Relaxed structures from a DFT study of interstitial O near the interface of Al2O3 on Al0.25Ga0.75N(0001)

They can include metastable forms and reference structures, such as a clean host or a free molecule. Learned potentials proposed many of the starting structures, and made any amorphous part.

A periodic cell (Al71Ga56H4N75O80, charge -2), relaxed in r2SCAN:
286
Lattice="11.4785 0 0 -0.4415 11.47 0 -0.3357 -0.4538 23.5157" pbc="T T T"
N 3.488 0.885 0.016
N 5.574 3.175 0.043
N 8.717 2.397 0.149
N 2.524 3.998 0.124
N 10.945 4.798 0.099
N 7.839 5.492 0.071
N 0.795 10.095 0.057
N 0.35 1.682 0.19
N 4.707 6.292 0.198
N 6.918 8.592 0.184
N 6.532 0.163 0.313
N 1.734 7.084 0.269
N 10.037 7.845 0.311
N 3.951 9.334 0.257
N 9.105 10.918 0.32
Al 5.169 1.457 0.729
Ga 2.176 2.176 0.723
Ga 10.47 3.011 0.741
Ga 7.343 3.717 0.692
Ga 4.318 4.465 0.765
Ga 1.213 5.256 0.798
Ga 9.569 6.002 0.803
Ga 6.532 6.762 0.781
Al 3.484 7.575 0.839
Ga 0.348 8.352 0.843
Ga 2.56 10.622 0.758
Ga 10.947 11.338 0.8
Al 8.279 0.718 0.879
Ga 8.665 9.087 0.895
Al 5.665 9.835 0.865
N 5.164 1.387 2.668
N 2.144 2.161 2.693
N 10.505 2.967 2.692
N 7.39 3.722 2.685
N 4.308 4.487 2.72
N 1.229 5.301 2.747
N 6.515 6.793 2.732
N 3.39 7.555 2.723
N 5.655 9.888 2.747
N 2.544 10.662 2.716
N 10.938 11.365 2.74
N 8.232 0.678 2.755
N 9.603 6.01 2.755
N 0.385 8.302 2.782
N 8.717 9.084 2.81
Al 6.494 0.179 3.346
Al 3.437 0.924 3.335
Ga 0.353 1.693 3.349
Ga 5.63 3.189 3.323
Ga 2.539 3.971 3.339
Ga 8.726 2.472 3.358
Ga 10.94 4.742 3.378
Ga 7.825 5.497 3.364
Ga 4.743 6.28 3.355
Al 1.675 7.041 3.371
Ga 10.062 7.799 3.386
Ga 6.945 8.572 3.411
Ga 3.861 9.357 3.351
Ga 0.799 10.108 3.395
Ga 9.154 10.884 3.394
N 6.512 0.171 5.239
N 3.403 0.881 5.243
N 0.296 1.711 5.297
N 8.773 2.47 5.31
N 5.638 3.207 5.271
N 2.534 3.965 5.28
N 10.916 4.696 5.327
N 7.804 5.535 5.311
N 4.789 6.308 5.302
N 1.658 7.029 5.26
N 10.028 7.826 5.33
N 3.832 9.374 5.294
N 0.819 10.115 5.335
N 9.162 10.826 5.339
N 6.981 8.551 5.354
Ga 8.277 0.672 5.931
Ga 5.169 1.428 5.915
Ga 2.088 2.174 5.93
Ga 7.402 3.726 5.938
Ga 4.311 4.499 5.894
Ga 1.212 5.247 5.948
Ga 9.6 6.011 5.939
Al 6.522 6.794 5.922
Ga 3.42 7.567 5.933
Ga 0.343 8.313 5.948
Al 8.727 9.072 5.938
Ga 5.624 9.858 5.925
Al 2.546 10.618 5.929
Ga 11.382 -0.094 5.962
Al 10.495 2.952 5.954
N 4.255 4.489 7.813
N 6.531 6.791 7.799
N 8.746 9.082 7.825
N 2.564 10.587 7.82
N -0.064 -0.072 7.909
N 8.279 0.695 7.877
N 5.156 1.449 7.856
N 2.046 2.191 7.88
N 10.49 2.892 7.853
N 7.423 3.691 7.882
N 1.243 5.213 7.892
N 9.618 5.994 7.871
N 3.423 7.605 7.872
N 0.343 8.298 7.886
N 5.577 9.865 7.861
Ga 6.494 0.187 8.511
Ga 3.392 0.906 8.507
Al 0.321 1.673 8.53
Al 8.74 2.44 8.474
Ga 5.597 3.254 8.494
Al 2.55 3.945 8.457
Ga 7.84 5.513 8.502
Ga 4.752 6.278 8.45
Ga 1.668 7.017 8.54
Ga 10.054 7.776 8.521
Ga 6.952 8.6 8.457
Al 3.85 9.356 8.492
Ga 0.806 10.075 8.545
Ga 9.186 10.87 8.502
Ga 10.928 4.711 8.556
N 8.765 2.443 10.347
N 2.623 3.869 10.291
N 4.782 6.286 10.341
N 5.568 3.309 10.415
N 7.825 5.526 10.447
N 6.933 8.691 10.377
N 3.855 9.403 10.375
N 9.212 10.868 10.436
N 6.456 0.204 10.459
N 3.379 0.858 10.471
N 0.29 1.649 10.474
N 10.898 4.672 10.487
N 1.673 7.016 10.485
N 10.053 7.748 10.463
N 0.849 10.034 10.508
Ga 7.383 3.708 10.946
Ga 5.125 1.538 11.017
Ga 2.083 2.198 10.999
Al 10.453 2.919 11.033
Ga 6.494 6.834 11.007
Ga 3.482 7.553 11.023
Ga 8.737 9.095 10.995
Al 5.589 9.902 11.002
Ga 8.274 0.671 11.081
Ga 1.425 5.16 11.126
Al 2.563 10.58 11.116
Ga -0.066 -0.191 11.169
Al 4.299 4.639 11.217
Ga 9.58 5.972 11.187
Ga 0.337 8.232 11.15
O 3.006 5.311 12.291
H 8.318 0.569 12.612
O 6.631 7.441 12.728
O 5.375 9.977 12.748
O 4.786 2.073 12.842
O 7.449 3.238 12.753
O 0.609 4.902 12.819
O 5.292 4.885 12.811
O 3.92 7.646 12.799
O 9.081 9.016 12.825
O 10.405 2.796 12.872
O 2.602 10.821 12.915
O 1.905 2.374 12.971
O 9.019 6.16 13.026
O -0.229 10.771 12.993
O 0.222 7.906 13.065
Al 0.507 3.34 13.637
Al 5.821 3.424 13.622
Al 3.933 6.019 13.639
Al 8.161 7.713 13.565
Al 5.314 8.325 13.709
Al 8.826 2.839 13.785
Al 0.786 6.353 13.807
Al 4.188 10.768 13.826
Al 10.588 9.251 13.921
Al 3.385 2.206 13.955
Al 1.606 -0.254 14.179
O 8.705 1.294 14.671
O 2.339 6.209 14.687
O 5.549 0.446 14.824
O 4.159 3.585 14.809
Al 9.306 5.781 14.797
O 6.926 8.585 14.794
O -0.405 5.749 14.909
O 5.032 6.795 14.891
O 4.236 9.366 14.887
O 3.103 0.749 14.998
O 0.436 0.882 15.031
O 9.438 7.69 15.038
O 6.732 2.934 15.127
O 9.093 4.007 15.058
O 9.491 10.218 15.129
O 0.758 9.736 15.152
Al 10.178 0.46 15.272
O 0.725 3.419 15.39
Al 7.055 1.102 15.457
O 7.51 5.864 15.56
Al 8.014 9.534 15.851
Al 6.42 7.217 15.969
Al 7.526 4.162 16.207
Al 4.509 0.778 16.35
Al -0.172 4.805 16.403
Al 2.301 6.335 16.441
O 7.279 11.02 16.415
Al 4.365 3.912 16.544
Al 3.99 9.028 16.549
Al 0.531 1.976 16.555
O 10.325 1.261 16.815
O 2.465 8.101 16.76
Al 0.98 9.161 16.787
Al 9.571 7.514 16.948
O 9.684 5.743 16.965
O 6.147 1.34 17.062
O 3.828 2.312 17.115
O 7.945 8.238 17.073
O 5.94 4.439 17.241
O 0.801 5.996 17.198
O 5.268 7.942 17.224
O 3.308 5.147 17.301
O 10.813 8.758 17.318
O 3.938 10.674 17.299
O -0.246 3.411 17.579
O 8.484 3.691 17.696
Al 7.167 0.285 17.935
O 1.512 1.35 17.983
Al 9.611 2.378 17.972
O 1.581 9.84 18.375
Al 9.055 5.247 18.616
O 8.483 1.106 18.672
Al 3.269 2.257 18.788
Al 5.056 7.583 18.94
Al 5.877 4.548 19.049
O 9.725 7.198 18.978
Al 10.269 9.178 19.009
Al 1.513 -0.058 19.099
O 5.902 10.696 19.086
O 2.101 3.604 19.207
Al 2.916 5.238 19.226
O 8.686 10.034 19.244
Al 4.082 10.59 19.199
O -0.631 10.916 19.182
Al 0.273 3.366 19.342
O 4.648 5.923 19.339
O 3.752 8.751 19.282
O 3.398 0.552 19.468
O 10.559 2.054 19.507
O 4.789 3.19 19.539
O 1.735 6.598 19.471
Al 1.963 8.397 19.545
Al 9.845 0.379 19.571
O 10.624 4.847 19.551
O 7.509 5.122 19.601
Al -0.144 6.587 19.683
Al 7.107 9.58 19.7
O 6.49 7.991 19.806
O 0.154 8.461 19.975
O 1.575 -0.315 21.023
O 6.704 1.99 21.225
O 0.546 3.518 21.224
O 3.043 5.023 21.184
O 3.993 10.556 21.194
O 9.286 0.526 21.3
O 3.403 2.207 21.444
Al 5.216 2.853 21.417
O 5.784 4.671 21.444
O 2.063 8.635 21.368
Al 3.18 0.388 21.547
O 8.922 3.765 21.477
Al 7.575 5.039 21.533
O 10.849 6.303 21.47
O 7.217 9.667 21.483
O 8.014 6.834 21.612
O 4.817 7.564 21.606
O 10.012 9.2 21.613
Al 0.475 9.532 21.621
Al 10.589 4.478 21.684
Al 8.326 2.035 21.768
Al 2.235 3.553 21.759
Al 4.458 5.814 21.841
Al 6.619 7.985 21.751
Al 3.685 8.945 21.907
Al 9.632 7.457 21.993
Al 8.729 10.387 22.015
H 0.011 1.206 22.684
H 6.222 -0.309 22.803
H 1.357 6.649 22.764

A periodic cell (Al71Ga56H4N75O80), relaxed in r2SCAN:
286
Lattice="11.4785 0 0 -0.4415 11.47 0 -0.3357 -0.4538 23.5157" pbc="T T T"
N 3.484 0.886 0.019
N 5.572 3.177 0.035
N 2.524 4 0.124
N 10.944 4.794 0.117
N 7.839 5.491 0.064
N 0.795 10.094 0.071
N 0.35 1.683 0.199
N 8.717 2.396 0.152
N 4.706 6.287 0.207
N 6.914 8.588 0.188
N 3.939 9.325 0.247
N 6.53 0.162 0.313
N 1.728 7.081 0.276
N 10.037 7.841 0.326
N 9.11 10.919 0.341
Al 5.168 1.457 0.726
Ga 2.176 2.179 0.726
Ga 7.343 3.717 0.689
Ga 10.469 3.005 0.752
Ga 4.317 4.461 0.77
Ga 1.215 5.255 0.807
Ga 9.565 5.999 0.813
Ga 6.534 6.759 0.784
Al 3.48 7.573 0.845
Ga 2.562 10.623 0.762
Ga 10.952 11.342 0.815
Al 8.276 0.718 0.883
Ga 0.35 8.353 0.856
Ga 8.661 9.088 0.904
Al 5.656 9.835 0.855
N 5.165 1.396 2.669
N 2.147 2.171 2.699
N 10.509 2.972 2.704
N 7.391 3.729 2.685
N 4.309 4.492 2.727
N 6.517 6.8 2.736
N 3.391 7.561 2.731
N 5.653 9.894 2.742
N 2.547 10.671 2.721
N 8.233 0.686 2.759
N 1.233 5.307 2.758
N 9.605 6.015 2.764
N 0.388 8.309 2.794
N 8.718 9.091 2.818
N 10.943 11.375 2.754
Al 6.495 0.186 3.338
Al 3.438 0.935 3.335
Ga 5.633 3.195 3.32
Ga 2.542 3.978 3.344
Ga 3.863 9.366 3.348
Ga 0.36 1.703 3.354
Ga 8.728 2.478 3.354
Ga 10.943 4.749 3.38
Ga 7.825 5.504 3.36
Ga 4.746 6.286 3.352
Al 1.677 7.048 3.375
Ga 10.063 7.808 3.384
Ga 6.944 8.582 3.405
Ga 0.804 10.118 3.397
Ga 9.157 10.894 3.392
N 6.518 0.184 5.236
N 3.404 0.902 5.25
N 0.311 1.729 5.31
N 8.781 2.483 5.31
N 5.643 3.221 5.276
N 2.541 3.982 5.295
N 10.924 4.712 5.339
N 7.806 5.55 5.312
N 4.793 6.321 5.307
N 1.663 7.041 5.271
N 10.031 7.843 5.334
N 3.837 9.392 5.298
N 0.825 10.132 5.342
N 9.169 10.844 5.342
N 6.985 8.568 5.354
Ga 8.281 0.687 5.921
Ga 5.175 1.437 5.9
Ga 2.098 2.196 5.942
Al 10.503 2.963 5.944
Ga 7.412 3.739 5.918
Ga 4.319 4.513 5.889
Ga 1.22 5.261 5.947
Ga 9.6 6.03 5.921
Al 6.526 6.813 5.91
Ga 3.427 7.586 5.915
Ga 0.346 8.332 5.933
Al 8.73 9.092 5.927
Ga 5.63 9.876 5.914
Al 2.551 10.639 5.925
Ga 11.387 -0.075 5.956
N 5.167 1.458 7.846
N 4.272 4.507 7.828
N 6.532 6.82 7.797
N 8.752 9.108 7.821
N 2.571 10.618 7.825
N -0.055 -0.04 7.912
N 8.288 0.717 7.876
N 2.064 2.234 7.917
N 10.503 2.912 7.853
N 7.441 3.709 7.87
N 1.251 5.234 7.922
N 9.613 6.02 7.864
N 3.434 7.632 7.866
N 0.35 8.323 7.881
N 5.586 9.889 7.86
Ga 5.63 3.247 8.444
Ga 4.759 6.309 8.42
Ga 6.96 8.631 8.442
Ga 6.506 0.207 8.503
Ga 3.41 0.935 8.512
Al 0.337 1.699 8.537
Al 8.753 2.457 8.459
Al 2.575 3.977 8.469
Ga 10.906 4.727 8.498
Ga 7.831 5.533 8.472
Ga 1.682 7.061 8.503
Ga 10.057 7.805 8.495
Al 3.86 9.387 8.47
Ga 0.81 10.105 8.526
Ga 9.196 10.896 8.489
N 8.79 2.475 10.338
N 4.766 6.293 10.338
N 5.607 3.293 10.374
N 2.65 3.987 10.372
N 7.796 5.552 10.424
N 10.062 7.776 10.443
N 6.937 8.722 10.375
N 3.858 9.424 10.363
N 9.225 10.897 10.431
N 6.474 0.229 10.459
N 3.395 0.907 10.481
N 0.317 1.696 10.49
N 10.872 4.708 10.471
N 1.695 7.037 10.479
N 0.851 10.056 10.491
Ga 7.41 3.716 10.926
Ga 1.237 5.204 10.874
Al 10.464 2.939 11.043
Al 4.372 4.572 10.992
Ga 6.49 6.891 10.98
Ga 3.498 7.609 10.984
Ga 8.75 9.128 10.984
Al 5.59 9.941 10.998
Ga 8.29 0.697 11.063
Ga 5.154 1.544 11.065
Ga 2.105 2.236 11.054
Ga 9.533 6.025 11.137
Ga 0.343 8.265 11.126
Al 2.558 10.615 11.091
Ga -0.055 -0.166 11.166
H 8.362 0.658 12.596
O 7.385 3.264 12.726
O 4.647 4.753 12.741
O 1.163 4.978 12.702
O 6.55 7.468 12.729
O 5.28 10.011 12.73
O 3.867 7.505 12.789
O 9.085 8.992 12.814
O 4.831 2.036 12.884
O 10.437 2.967 12.875
O 2.549 10.815 12.871
O 1.927 2.423 12.989
O 8.97 6.154 12.962
O 0.241 7.878 13.042
O -0.25 10.761 12.984
Al 8.127 7.709 13.537
Al 0.564 3.53 13.637
Al 5.816 3.516 13.737
Al 5.239 8.429 13.702
Al 8.778 2.8 13.751
Al 4.094 6.072 13.847
Al 0.899 6.374 13.755
Al 4.11 10.882 13.847
Al 10.607 9.228 13.9
Al 3.407 2.196 13.962
Al 1.175 11.159 14.155
O 6.371 5.244 14.317
O 8.775 1.237 14.635
O -0.332 5.395 14.586
Al 9.402 5.709 14.665
O 2.439 6.141 14.656
O 6.948 8.64 14.765
O 4.134 9.434 14.849
O 5.62 0.373 14.873
O 3.199 0.668 14.93
O 4.194 3.519 14.882
O 8.992 4.003 15
O 4.944 7.07 15.038
O 9.501 7.555 14.98
O 0.508 0.794 15.077
O 6.793 2.776 15.13
O 0.758 9.651 15.098
O 9.524 10.161 15.129
Al 10.238 0.416 15.264
O 0.83 3.354 15.388
O 7.254 5.778 15.411
Al 7.12 1.021 15.475
Al 8.047 9.531 15.856
Al 6.41 7.38 16.038
Al 7.507 4.016 16.21
Al -0.141 4.721 16.304
Al 4.578 0.743 16.379
Al 2.326 6.334 16.422
Al 3.985 9.039 16.519
O 7.342 10.991 16.472
Al 0.58 1.927 16.559
Al 4.353 3.85 16.607
O 2.483 8.086 16.738
O 10.354 1.247 16.795
O 9.626 5.662 16.756
Al 0.972 9.114 16.755
O 0.697 6.121 16.888
Al 9.628 7.433 16.904
O 7.942 8.093 16.956
O 6.186 1.307 17.096
O 3.831 2.244 17.142
O 5.95 4.376 17.246
O 3.261 5.108 17.292
O 5.293 8.059 17.297
O 10.776 8.765 17.267
O 3.939 10.656 17.324
O -0.207 3.402 17.546
O 8.51 3.649 17.671
Al 7.193 0.267 17.985
O 1.527 1.324 18
Al 9.648 2.348 17.964
O 1.541 9.797 18.352
Al 9.067 5.219 18.555
O 8.516 1.097 18.686
Al 3.263 2.22 18.815
O 9.716 7.073 18.82
Al 5.039 7.6 18.988
Al 10.283 9.211 18.95
Al 1.525 -0.089 19.102
Al 5.883 4.537 19.068
O 5.906 10.689 19.125
O 2.105 3.588 19.207
Al 2.923 5.217 19.243
O 8.679 9.988 19.194
Al 4.085 10.566 19.225
O -0.631 10.914 19.176
Al 0.286 3.366 19.338
O 4.645 5.919 19.292
O 3.711 8.735 19.322
O 1.678 6.552 19.355
O 3.39 0.516 19.487
O 10.592 2.045 19.495
O 4.777 3.185 19.537
O 10.636 4.827 19.478
Al 1.919 8.36 19.526
Al 9.866 0.385 19.592
O 7.529 5.102 19.57
Al -0.193 6.556 19.675
Al 7.112 9.579 19.738
O 6.493 7.99 19.826
O 0.092 8.406 19.93
O 1.568 -0.348 21.024
O 6.705 1.985 21.217
O 0.544 3.535 21.22
O 3.039 5.036 21.174
O 3.975 10.531 21.21
O 9.295 0.514 21.305
O 3.392 2.2 21.433
Al 5.215 2.842 21.421
O 5.787 4.675 21.412
O 10.802 6.276 21.444
O 2.013 8.58 21.353
O 8.929 3.755 21.47
Al 7.586 5.037 21.516
O 7.241 9.66 21.505
Al 3.171 0.373 21.556
O 8.016 6.832 21.605
O 4.808 7.548 21.597
O 10.022 9.191 21.628
Al 0.458 9.52 21.644
Al 10.584 4.457 21.722
Al 8.323 2.028 21.773
Al 2.233 3.555 21.76
Al 6.617 7.979 21.766
Al 4.46 5.804 21.859
Al 3.647 8.914 21.893
Al 9.625 7.45 22.016
Al 8.745 10.384 22.043
H 0.009 1.204 22.692
H 6.219 -0.308 22.803
H 1.357 6.65 22.771

A periodic cell (Al71Ga56H4N75O80), relaxed in r2SCAN:
286
Lattice="11.4785 0 0 -0.4415 11.47 0 -0.3357 -0.4538 23.5157" pbc="T T T"
N 3.485 0.882 0.02
N 5.571 3.176 0.041
N 2.524 3.999 0.129
N 10.943 4.796 0.114
N 7.837 5.493 0.066
N 0.796 10.091 0.066
N 0.35 1.682 0.196
N 8.717 2.397 0.154
N 4.707 6.288 0.203
N 6.914 8.592 0.188
N 6.529 0.163 0.316
N 1.729 7.081 0.277
N 10.033 7.842 0.33
N 3.942 9.326 0.256
N 9.106 10.92 0.332
Al 5.167 1.456 0.727
Ga 2.175 2.177 0.722
Ga 10.469 3.007 0.746
Ga 7.343 3.718 0.686
Ga 4.317 4.464 0.767
Ga 1.213 5.254 0.803
Ga 9.563 5.998 0.808
Ga 6.534 6.761 0.779
Al 3.482 7.571 0.843
Ga 0.348 8.352 0.85
Ga 2.559 10.621 0.76
Ga 10.949 11.339 0.804
Al 8.276 0.719 0.879
Ga 8.66 9.091 0.9
Al 5.659 9.835 0.859
N 5.163 1.393 2.672
N 2.145 2.168 2.698
N 10.508 2.969 2.701
N 7.39 3.727 2.687
N 4.309 4.49 2.728
N 6.515 6.798 2.737
N 3.391 7.559 2.732
N 5.653 9.893 2.747
N 2.544 10.668 2.722
N 10.94 11.372 2.748
N 8.231 0.683 2.759
N 1.231 5.304 2.756
N 9.603 6.013 2.764
N 0.386 8.307 2.792
N 8.716 9.091 2.817
Al 6.495 0.185 3.338
Al 3.436 0.932 3.333
Ga 0.357 1.698 3.349
Ga 8.727 2.475 3.349
Ga 5.631 3.193 3.316
Ga 2.539 3.975 3.336
Ga 3.861 9.364 3.343
Ga 10.942 4.746 3.374
Ga 7.823 5.502 3.356
Ga 4.745 6.284 3.35
Al 1.675 7.045 3.369
Ga 10.061 7.807 3.377
Ga 6.943 8.579 3.404
Ga 0.8 10.116 3.392
Ga 9.155 10.893 3.388
N 6.515 0.181 5.239
N 3.4 0.898 5.251
N 0.307 1.722 5.307
N 8.778 2.477 5.309
N 5.641 3.214 5.276
N 2.538 3.976 5.29
N 10.923 4.705 5.335
N 7.804 5.546 5.314
N 4.79 6.316 5.312
N 1.66 7.037 5.266
N 10.029 7.841 5.329
N 3.833 9.39 5.296
N 0.82 10.129 5.339
N 9.165 10.841 5.343
N 6.982 8.563 5.358
Ga 8.28 0.682 5.923
Ga 5.17 1.432 5.899
Ga 2.092 2.192 5.938
Al 10.499 2.957 5.94
Ga 7.411 3.732 5.912
Ga 4.314 4.504 5.879
Ga 1.22 5.256 5.94
Ga 9.604 6.027 5.91
Al 6.525 6.808 5.91
Ga 3.421 7.585 5.906
Ga 0.343 8.329 5.927
Al 8.729 9.088 5.923
Ga 5.626 9.872 5.909
Al 2.545 10.635 5.92
Ga 11.383 -0.08 5.955
N 10.495 2.902 7.849
N 4.266 4.493 7.821
N 6.531 6.81 7.808
N 8.748 9.102 7.821
N 2.564 10.613 7.821
N -0.063 -0.048 7.915
N 8.282 0.708 7.884
N 5.158 1.451 7.851
N 2.054 2.229 7.916
N 7.439 3.698 7.868
N 1.255 5.23 7.914
N 9.623 6.015 7.852
N 3.427 7.631 7.86
N 0.347 8.32 7.875
N 5.58 9.884 7.859
Ga 5.626 3.241 8.438
Ga 4.738 6.296 8.389
Ga 6.959 8.637 8.428
Ga 6.499 0.201 8.502
Ga 3.393 0.929 8.507
Al 0.328 1.691 8.537
Al 8.75 2.449 8.464
Al 2.569 3.969 8.47
Ga 10.913 4.716 8.486
Ga 7.854 5.517 8.45
Ga 1.675 7.057 8.499
Ga 10.058 7.799 8.494
Al 3.852 9.384 8.466
Ga 0.804 10.098 8.526
Ga 9.191 10.887 8.498
N 4.746 6.278 10.314
N 8.78 2.47 10.351
N 5.602 3.285 10.377
N 2.649 3.981 10.379
N 10.89 4.686 10.445
N 7.833 5.538 10.411
N 10.067 7.77 10.434
N 6.926 8.713 10.38
N 3.851 9.423 10.363
N 9.207 10.882 10.445
N 6.457 0.217 10.465
N 3.368 0.901 10.478
N 0.302 1.685 10.489
N 1.694 7.036 10.477
N 0.845 10.052 10.49
Ga 6.5 6.855 10.804
Ga 7.407 3.719 10.921
Ga 1.236 5.202 10.877
Ga 5.122 1.528 11.032
Al 10.464 2.936 11.05
Al 4.366 4.564 10.986
Ga 3.491 7.611 10.975
Ga 8.752 9.103 11.006
Al 5.576 9.931 11.004
Ga 8.279 0.688 11.071
Ga 2.08 2.235 11.069
Ga 0.34 8.265 11.138
Al 2.544 10.609 11.099
Ga -0.064 -0.175 11.169
Ga 9.591 6.006 11.152
H 8.313 0.668 12.605
O 6.549 7.424 12.607
O 7.332 3.342 12.744
O 4.68 4.766 12.748
O 1.139 5.006 12.703
O 5.295 9.949 12.746
O 3.883 7.51 12.78
O 9.062 8.938 12.83
O 4.735 2.03 12.856
O 10.414 2.989 12.878
O 2.559 10.795 12.886
O 1.872 2.446 12.988
O 9.305 6.137 12.979
O 0.251 7.91 13.049
O -0.257 10.745 12.977
O 6.912 6.284 13.521
Al 5.694 3.413 13.631
Al 8.245 7.567 13.589
Al 8.764 2.868 13.745
Al 0.518 3.59 13.692
Al 3.984 6.061 13.806
Al 0.819 6.384 13.77
Al 5.238 8.388 13.769
Al 10.589 9.226 13.923
Al 4.116 10.835 13.853
Al 3.316 2.194 13.991
Al 1.142 11.156 14.171
O 8.708 1.302 14.625
O -0.304 5.317 14.644
O 2.391 6.178 14.633
O 6.936 8.576 14.731
O 5.575 0.43 14.835
Al 9.403 5.681 14.845
O 4.15 3.55 14.855
O 4.187 9.399 14.889
O 3.145 0.668 14.954
O 8.987 3.977 15.046
O 4.985 6.88 14.993
O 9.563 7.559 15.009
O 0.46 0.8 15.06
O 6.682 2.929 15.095
O 0.74 9.654 15.113
O 9.478 10.197 15.094
Al 10.181 0.452 15.255
Al 7.067 1.116 15.449
O 0.916 3.339 15.419
O 7.527 5.846 15.82
Al 7.987 9.568 15.811
Al 6.493 7.256 16.017
Al 7.475 4.119 16.245
Al 4.549 0.765 16.375
Al -0.038 4.749 16.379
Al 2.403 6.37 16.403
O 7.287 11.042 16.405
Al 0.577 1.922 16.562
Al 4.345 3.851 16.602
Al 4.029 9.057 16.577
O 2.525 8.118 16.727
O 10.331 1.28 16.781
O 9.825 5.686 16.832
Al 0.985 9.102 16.765
O 0.804 6.153 16.913
Al 9.607 7.471 16.927
O 7.986 8.245 16.985
O 6.173 1.359 17.062
O 3.807 2.253 17.134
O 5.319 7.993 17.249
O 5.91 4.342 17.284
O 3.283 5.122 17.291
O 10.802 8.762 17.291
O 3.963 10.684 17.325
O -0.177 3.4 17.564
O 8.518 3.689 17.681
Al 7.178 0.293 17.943
O 1.528 1.313 17.999
Al 9.635 2.374 17.963
O 1.562 9.799 18.358
Al 9.08 5.24 18.553
O 8.505 1.104 18.663
Al 3.261 2.225 18.819
O 9.702 7.111 18.867
Al 5.063 7.585 18.956
Al 10.278 9.213 18.962
Al 1.526 -0.093 19.103
Al 5.878 4.53 19.084
O 5.913 10.708 19.099
O 2.106 3.592 19.211
Al 2.917 5.226 19.243
O 8.689 10.021 19.234
Al 4.096 10.576 19.236
O -0.629 10.922 19.17
O 4.642 5.919 19.316
O 3.738 8.737 19.281
Al 0.284 3.364 19.351
O 1.682 6.564 19.382
O 3.396 0.521 19.491
O 10.575 2.053 19.494
O 10.643 4.839 19.503
Al 1.938 8.367 19.529
Al 9.855 0.386 19.58
O 4.773 3.171 19.554
O 7.527 5.112 19.578
Al -0.19 6.575 19.693
Al 7.112 9.592 19.722
O 6.495 8.002 19.816
O 0.106 8.428 19.95
O 1.572 -0.35 21.024
O 6.703 1.982 21.227
O 0.543 3.526 21.228
O 3.034 5.034 21.181
O 3.984 10.53 21.206
O 9.293 0.525 21.302
O 3.387 2.197 21.445
Al 5.212 2.838 21.424
O 5.786 4.67 21.415
O 2.036 8.589 21.352
O 8.927 3.759 21.474
Al 7.584 5.041 21.507
O 10.809 6.288 21.46
O 7.225 9.671 21.498
Al 3.171 0.372 21.554
O 8.011 6.837 21.61
O 4.813 7.554 21.601
O 10.016 9.193 21.633
Al 0.461 9.514 21.632
Al 10.584 4.464 21.71
Al 8.324 2.032 21.771
Al 2.232 3.554 21.763
Al 4.461 5.807 21.848
Al 6.616 7.988 21.757
Al 3.661 8.918 21.905
Al 9.619 7.456 22.017
Al 8.737 10.389 22.028
H 0.008 1.205 22.69
H 6.221 -0.309 22.806
H 1.359 6.648 22.771
